Compound & System & Functional & Remark & Result \\
\hline
tetragonal (P42/nmc) Hf0.5Zr0.5O2 with Ba on 3.12% of the cation sites and compensating vacancies on 1.56% of the O sites & clamped to the polar phase's (001) plane at -3% biaxial strain, in its own lowest orientation, one quasi-random Zr16Hf15BaO63 cell & DFT (r2SCAN) & the same calculation in r2SCAN+rVV10 missed its lab check; the tetragonal cell is distorted, and is tetragonal only on average & mean static relative permittivity at constant strain 29.0; total (electronic + ionic) out-of-plane dielectric constant at fixed strain, with the fourfold axis normal to the film 19.8; lowest eigenvalue of the clamped static dielectric tensor 19.8; intermediate principal static dielectric constant at constant strain 31.1; largest principal static dielectric constant at fixed strain 36.2 \\
CH3C(O)CHCCH2 adsorbed on Si-terminated IrSi(011) (axes b < a < c) & - & rev-vdW-DF2 & - & change in zero-point energy upon adsorption 0.07 eV; q_Bader(ads) -1.46 e; ΔΦ upon adsorption (1 adsorbate per 1.57 nm²) -0.28 eV; top harmonic vibrational frequency of the adsorbed species 3044 cm-1 \\
the reaction MoHF4* → MoF4* + H* on Mo(110) & - & RPBE//rev-vdW-DF2 & this method puts whole depositions too far uphill & reaction energy E_rxn, non-interacting separate adsorbates -0.40 eV \\
gas-phase reaction RuCp2 + Si(OH)(NH2)3 → Ru(OSi(NH2)3)Cp + CpH & second reactant: a molecular model of a silanol on nitride; surface modeled: silicon nitride & ωB97M-V//ωB97X-D3(BJ) & not checked against measurements; the saddle lies below the separated products; another of the model's groups binds in the highest saddle, which may lie too low; part of the path wasn't followed, so the barrier may be higher & Δ‡H at 298 K (singlet PES, referenced to separated reactants) 170.0 kJ mol⁻¹ \\
amorphous oxide of In and Zn in the atomic ratio 1:2 & O atom (bonded to 1 In and 3 Zn; 2.33 Å from the defect) at an O vacancy (charge +2; the missing O was bonded to 1 In and 3 Zn; nearest metals Zn at 2.0 Å, Zn at 2.2 Å, In at 2.4 Å, Zn at 2.7 Å and Zn at 3.3 Å) & DFT (r2SCAN) & not checked against measurements; a learned potential made the glass; includes a lasting rearrangement of the glass; without the cell's charged background, about 0.2 eV higher per unit of positive charge; with the core hole its sign may differ & ΔE_B(O 1s, initial state) with respect to the pristine-film O average 0.42 eV; defect-induced initial-state shift in the O 1s binding energy of the same atom 0.35 eV \\
gas-phase dissociation Ru(C2Me2)(CO)3⁺ → Ru(CO)3⁺ + MeC≡CMe & C2Me2: 2-butyne & ωB97M-V//ωB97X-D3(BJ) & not checked against measurements; far from the other functionals & dissociation energy at 0 K 1.95 eV \\
single gas-phase pair of neutral Cl and Rh atoms & for the lowest-energy unrestricted determinant found & scalar-relativistic MP2 & unlike r2SCAN's & net number of unpaired electrons at 0.35 Å 0.00; net number of unpaired electrons at 1 Å 0.00 \\
gas-phase reaction GaH2(NCO) → GaH2 + NCO & - & r²SCAN-D4//PBE0-D3(BJ) & not checked against measurements & bond dissociation enthalpy at 298 K 430.4 kJ mol⁻¹ \\